First-principles data

PBEsol gives barium tantalum arsenide (BaTaAs2) (space group P6_3/mmc, hexagonal) an enthalpy of formation of -0.66 eV per atom.
PET-MAD-S 1.6 (machine-learned potential) gives scandium polonide (space group P6_3/mmc, hexagonal) an enthalpy of formation of -0.80 eV per atom.
PBEsol predicts that CrMn2Ni intermetallic (space group Fm-3m, cubic) (remark: doubtful) has an enthalpy of formation of 0.05 eV per atom.
rev-vdW-DF2 gives Ge5S3Se6Te (space group P3m1, trigonal) an enthalpy of formation of -0.16 eV per atom.
r2SCAN gives rubidium silver tin selenide (Rb2Ag2SnSe4) (space group C222, orthorhombic) an enthalpy of formation of -0.72 eV per atom.
SevenNet-0 (machine-learned potential) predicts that SmInTeSe (space group R3m, rhombohedral) has an enthalpy of formation of -1.17 eV per atom.
PET-OMat-S (machine-learned potential) predicts that indium gallium aluminum nitride (InGa2Al3N6) (space group P3m1, trigonal) has an enthalpy of formation of -0.84 eV per atom.
HSE06 gives francium tin hydride (Fr2SnH6) (space group P-3m1, trigonal) an enthalpy of formation of 0.00 eV per atom.
LDA gives ordered Zr0.5Ti0.5N (space group Cm, monoclinic) (remark: doubtful: it includes the strain energy of another functional's geometry) an enthalpy of formation of -2.36 eV per atom.
r2SCAN predicts that Rb2K2AgAuSb2 (space group Pm, monoclinic) has an enthalpy of formation of -0.55 eV per atom.
TPSS predicts that strontium molybdenum oxide (Sr2Mo3O8) (space group C2/m, monoclinic) has an enthalpy of formation of -2.26 eV per atom.
LDA predicts that Sr2Au3Ag4 intermetallic (space group Fmmm, orthorhombic) (remark: doubtful: it includes the strain energy of another functional's geometry) has an enthalpy of formation of -0.32 eV per atom.
SOGGA gives Pd5Hf (space group Cmmm) (remark: doubtful: it includes the strain energy of another functional's geometry) an enthalpy of formation of -0.63 eV per atom.
PET-OMAD-S (machine-learned potential) predicts that TiSe3 (space group Cmcm) (remark: doubtful: it includes the strain energy of another functional's geometry) has an enthalpy of formation of -0.87 eV per atom.
PET-OMat-S (machine-learned potential) predicts that MgPd5Sn (space group P4/mmm) has an enthalpy of formation of -0.48 eV per atom.
SevenNet-l3i5 (machine-learned potential) predicts that Ta2Pt2AlIn intermetallic (space group P-4m2, tetragonal) has an enthalpy of formation of -0.50 eV per atom.